Formula	System	Method	Remark	Energy relative to the rutile phase [meV per formula unit]
anatase TiO2 with 1 Ti replaced by Zr in a supercell of 16 formula units	stress σ = 0	LDA	the same calculation in r2SCAN+rVV10 missed its lab check; these methods wrongly put other TiO2 phases below rutile	-34.6
anatase TiO2 with 4 Mg for Ti and 8 Ta for Ti in 12 formula units	lowest arrangement found, stress-free	LDA	the same calculation in r2SCAN+rVV10 missed its lab check; these methods wrongly put other TiO2 phases below rutile	94.2
α-PbO2-type (TiO2)_8 cell with Ga occupying 2 and Mo occupying 1 of the Ti positions	stress-free, lowest-energy arrangement identified	r²SCAN+rVV10	this method missed its lab check; these methods wrongly put other TiO2 phases below rutile; the α-PbO2-type cell's phonons weren't tested	-42.7
yttrium- and chlorine-doped TiO2 of the α-PbO2 type (2 Y in place of titanium and 2 Cl in place of oxygen in 8 formula units)	stress-free, lowest-energy arrangement identified	HSE06 on r²SCAN+rVV10 geometries	the same calculation in r2SCAN+rVV10 missed its lab check; the α-PbO2-type cell is probably only metastable; the α-PbO2-type cell is partly reconstructed; these methods wrongly put other TiO2 phases below rutile; the α-PbO2-type cell's phonons weren't tested	-86.8
TiO2 in the α-PbO2 structure with 2 Ti replaced by Zr in a cell of 8 formula units	1 SQS cell, stress = 0	r²SCAN+rVV10	this method missed its lab check; these methods wrongly put other TiO2 phases below rutile; the α-PbO2-type cell's phonons weren't tested	-66.1
anatase TiO2:Be,F (1 Be replacing Ti, 2 F replacing O, 8-formula-unit cell)	stress-free, lowest-energy arrangement identified	HSE06 on r²SCAN+rVV10 geometries	the same calculation in r2SCAN+rVV10 missed its lab check; these methods wrongly put other TiO2 phases below rutile	-35.6
defective TiO2 (structure type α-PbO2) with 1 O missing and 1 Ti substituted by Pb in 8 f.u.	stress-free, lowest-energy arrangement identified	r²SCAN+rVV10	this method missed its lab check; the rutile cell is partly reconstructed; the α-PbO2-type cell is partly reconstructed; these methods wrongly put other TiO2 phases below rutile; the α-PbO2-type cell's phonons weren't tested	-65.3
16-formula-unit anatase TiO2 cell containing 2 Al_Ti and 1 oxygen vacancy (V_O)	stress-free, lowest-energy arrangement identified	HSE06 on r²SCAN+rVV10 geometries	the same calculation in r2SCAN+rVV10 missed its lab check; these methods wrongly put other TiO2 phases below rutile	-64.5
brookite (TiO2)_8 containing 3 substitutional Si at Ti positions	1 SQS cell, stress = 0	r²SCAN+rVV10	this method missed its lab check; these methods wrongly put other TiO2 phases below rutile; the brookite cell's phonons weren't tested	14.2
anatase TiO2 with 4 Al for Ti and 4 Ta for Ti in 8 formula units	lowest arrangement found, stress-free	r²SCAN+rVV10	this method missed its lab check; these methods wrongly put other TiO2 phases below rutile	58.2
barium- and fluorine-doped TiO2 of the α-PbO2 type (1 Ba in place of titanium and 2 F in place of oxygen in 8 formula units)	stress-free, lowest-energy arrangement identified	LDA	the same calculation in r2SCAN+rVV10 missed its lab check; the rutile cell is partly reconstructed; the α-PbO2-type cell is partly reconstructed; these methods wrongly put other TiO2 phases below rutile; the α-PbO2-type cell's phonons weren't tested	-50.0
α-PbO2-type TiO2 with 1 Al for Ti and 1 F for O in 8 formula units	lowest arrangement found, stress-free	r²SCAN+rVV10	this method missed its lab check; these methods wrongly put other TiO2 phases below rutile; the α-PbO2-type cell's phonons weren't tested	-11.3